When a neutral N vacancy (site 1 of 2) in Y4ZnN3 [P63/mmc] (48-atom cell) is calculated with r2SCAN, the mean outward shift of the defect site's first shell of neighbours is 0.127 Å and the largest shift of a host atom is 0.328 Å.